DFT results

| Crystal | Space group | Case | Method | Remark | Result |
|---|---|---|---|---|---|
| LiBa3Ru2O9 | P63/mmc | neutral Ba vacancy (site 2 of 2), 30-atom cell | GGA-PBE | not the ground state; doubtful | average DOS within approximately ±0.4 eV of the Fermi level 0.458 states/eV per atom; electron spin polarization in an energy window around EF 9.07 %; total magnetic moment per cell 1.365 μ_B; max. atomic spin moment ms 0.903 μ_B |
| GeSi₃C₃Sn | P3m1, trigonal | N dopant on a C site (next to 4 Si), 8.33% N | DFT-LDA | - | average DOS within approximately ±0.4 eV of the Fermi level 0.172 states/eV per atom |
| tungsten phosphide (WP₂) | C2/m, monoclinic | - | optB86b-vdW | - | average DOS within approximately ±0.4 eV of the Fermi level 0.324 states/eV per atom |
| cubic Laves phase ScIr₂ | - | - | r²SCAN | - | average DOS within approximately ±0.4 eV of the Fermi level 0.725 states/eV per atom |
| D022 TaAl₃ | - | - | LAK | - | average DOS within approximately ±0.4 eV of the Fermi level 0.163 states/eV per atom |
| Na-In compound Na₃In | I4/mmm, tetragonal | neutral interstitial N, 32-atom cell | GGA-PBEsol | - | average DOS within approximately ±0.4 eV of the Fermi level 0.476 states/eV per atom |
| Ag-Cu-Al-Sn compound Ag₃Cu₃AlSn | Pm, monoclinic | Pd dopant on a Cu site (site 1 of 3), 1 in 12 | r²SCAN | - | average DOS within approximately ±0.4 eV of the Fermi level 0.273 states/eV per atom |
| HfZrCN | P4/mmm | neutral B interstitial, 32-atom cell | GGA-PBEsol | - | average DOS within approximately ±0.4 eV of the Fermi level 0.248 states/eV per atom |
| Nb-Pt-Al compound NbPt₂Al₃ | Pmc2₁, orthorhombic | Pd dopant on a Pt site (9-fold site), 25% Pd | LAK | - | average DOS within approximately ±0.4 eV of the Fermi level 0.378 states/eV per atom |
| Ni3Sn-type Sc₃In | - | - | r²SCAN | doubtful | average DOS within approximately ±0.4 eV of the Fermi level 1.308 states/eV per atom |
| CoNi2Si6 | P-3m1 | Zn substituting for Ni, 1 in 8 | GGA-PBEsol | - | average DOS within approximately ±0.4 eV of the Fermi level 0.262 states/eV per atom |
| NbMoS₂Se₂ | P6̄m2, hexagonal | neutral S monovacancy, 24-atom cell | r2SCAN+D3(BJ) | doubtful | average DOS within approximately ±0.4 eV of the Fermi level 0.239 states/eV per atom |
| scandium hafnium zirconium nitride (Sc₂Hf₅ZrN₂) | Amm2, orthorhombic | - | GGA-PBE | doubtful: the average over energy may be far from the value at the Fermi level itself, and can even change the other way | average DOS within approximately ±0.4 eV of the Fermi level 0.680 states/eV per atom |
| Co-Ni-Cu compound CoNiCu₂ | P4mm, tetragonal | Au dopant on a Cu site (next to 8 Cu and 4 Ni), under -3.6% of biaxial strain in the (001) plane, 1 in 18 | r²SCAN | - | average DOS within approximately ±0.4 eV of the Fermi level 0.643 states/eV per atom; electron spin polarization in an energy window around EF -56.04 %; total magnetic moment per cell 20.24 μ_B; max. atomic spin moment ms 1.859 μ_B |
| scandium niobium indium carbide (ScNbInC) | P6̄m2, hexagonal | neutral C monovacancy, 32-atom cell | GGA-PBE | - | average DOS within approximately ±0.4 eV of the Fermi level 0.474 states/eV per atom |
| YSc2N3 | P-3m1 | neutral N interstitial, 24-atom cell | GGA-PBEsol | - | average DOS within approximately ±0.4 eV of the Fermi level 0.139 states/eV per atom |